According to DFT-PBEsol, YInAl2O6 (space group R32) has a direction-averaged hole mass m_h (harmonic mean) of 0.726 m_0.
At the DFT-r2SCAN level, ordered In0.2Al0.8P0.5As0.5 (space group Cm) shows a direction-averaged hole mass m_h (harmonic mean) of 0.424 m_0.
According to rSCAN, Ti4PdPt3Sn2Si2 (space group Cmm2) has a direction-averaged hole mass m_h (harmonic mean) of 0.773 m_0 and an energy relative to the composition-weighted average of Ti4PdPt3Sn4 and Ti4PdPt3Si4 in their P-43m forms of 25.42 meV per atom.
At the DFT-PBE level, YSc2Al3N6 (space group Cm) shows a direction-averaged hole mass m_h (harmonic mean) of 0.690 m_0 and a highest Γ-point phonon frequency of the simulation cell of 728.5 1/cm.
At the DFT-PBEsol level, Sc6Ga2BAl3N12 (space group P31m) (remark: doubtful) shows a direction-averaged hole mass m_h (harmonic mean) of 4.445 m_0.
At the DFT-r2SCAN level, ordered Ga0.8Al0.2P (space group R3m) shows a direction-averaged hole mass m_h (harmonic mean) of 0.254 m_0.
According to DFT-r2SCAN, ordered YInAl1.5Ga0.5O6 (space group R3) has a direction-averaged hole mass m_h (harmonic mean) of 1.752 m_0.
At the DFT (LDA) level, a sheet of SnPtSeS3 shows a direction-averaged hole mass m_h (harmonic mean) of 0.429 m_0 and a mixing enthalpy ΔH_mix with respect to SnPtS4 and SnPtSe4 in the same 2D structure of 9.630 meV per atom.
According to DFT (LDA), a 2D form of ordered W0.5Mo0.5Te2 (space group C2/m) (2-layer stack) (remark: doubtful) has a direction-averaged hole mass m_h (harmonic mean) of 0.551 m_0.
At the DFT-PBEsol level, Mg6Te5Se (space group P31m) shows a direction-averaged hole mass m_h (harmonic mean) of 0.458 m_0, an isotropic shear modulus μ (Hill approximation) of 11.61 GPa, a Young's modulus (Voigt–Reuss–Hill average) of 31.61 GPa, a highest Γ-point phonon frequency of the simulation cell of 279.1 1/cm, an energy relative to the composition-weighted average of MgTe and MgSe in their P63mc forms of 5.036 meV per atom and a Voigt-Reuss-Hill Poisson ratio ν_VRH of 0.362.
According to DFT (LDA), ordered Sc0.5Al0.25In0.25N (space group Pmmm) has a direction-averaged hole mass m_h (harmonic mean) of 0.400 m_0, an isotropic shear modulus μ (Hill approximation) of 153.6 GPa, a Young's modulus (Voigt–Reuss–Hill average) of 374.9 GPa, a highest Γ-point phonon frequency of the simulation cell of 666.7 1/cm, an energy relative to the composition-weighted average of Sc3InN4 and Al3InN4 in their Pmmm forms of 42.67 meV per atom and a Voigt-Reuss-Hill Poisson ratio ν_VRH of 0.220.
According to DFT-PBEsol, SnSi5 (space group Imm2) (remark: doubtful: the gap is so narrow that the bands may be inverted) has a direction-averaged hole mass m_h (harmonic mean) of 0.189 m_0.
At the DFT-PBEsol level, ordered Mg0.25Cd0.25Hg0.25Zn0.25S (space group P3) shows a direction-averaged hole mass m_h (harmonic mean) of 0.362 m_0 and an energy relative to the composition-weighted average of MgCd2ZnS4 and MgHg2ZnS4 in their P3m1 forms of 0.079 meV per atom.
According to r²SCAN+rVV10, β-lithium sulfate (space group P2_1/c) (remark: doubtful) has a direction-averaged hole mass m_h (harmonic mean) of 6.824 m_0.
At the DFT-PBEsol level, Mg2TiSn3O10 (space group Cm) (remark: doubtful) shows a direction-averaged hole mass m_h (harmonic mean) of 2.857 m_0.
According to PBE+D3(BJ), a sheet of Sb2SeTe2 (space group R3m) (2 layers) has a direction-averaged hole mass m_h (harmonic mean) of 0.231 m_0.
At the DFT-PBEsol level, monoclinic silver orthovanadate shows a direction-averaged hole mass m_h (harmonic mean) of 1.111 m_0.
According to PBE+D3(BJ), CuAgAl2Se4 (space group I-4) has a direction-averaged hole mass m_h (harmonic mean) of 0.455 m_0, an isotropic shear modulus μ (Hill approximation) of 16.55 GPa, a Young's modulus (Voigt–Reuss–Hill average) of 45.72 GPa, a highest Γ-point phonon frequency of the simulation cell of 377.4 1/cm and an energy relative to the composition-weighted average of CuAlSe2 and AgAlSe2 in their I-42d forms of 10.21 meV per atom.
According to GLLB-SC, SnSSe (space group C2/m) has a direction-averaged hole mass m_h (harmonic mean) of 0.766 m_0.
At the DFT-r2SCAN level, ordered LiSe0.5S0.5 (space group P6_3mc) shows a direction-averaged hole mass m_h (harmonic mean) of 0.804 m_0 and an energy relative to the composition-weighted average of LiS and LiSe in their P63/mmc forms of 14.80 meV per atom.
At the DFT-PBEsol level, ordered AgBiSe0.5S1.5 (space group R-3m) (remark: doubtful: the gap is so narrow that the bands may be inverted) shows a direction-averaged hole mass m_h (harmonic mean) of 0.332 m_0.
According to TASK, ordered Hf0.5Zr0.5Ge0.5Si0.5O4 (space group I-4) (remark: doubtful) has a direction-averaged hole mass m_h (harmonic mean) of 1.705 m_0.
According to DFT-r2SCAN, WSSe (space group R3m) has a direction-averaged hole mass m_h (harmonic mean) of 0.677 m_0.
According to rev-vdW-DF2, a 2D form of ordered SnSe0.25S0.75 (space group Pm) (2-layer stack) has a direction-averaged hole mass m_h (harmonic mean) of 0.243 m_0.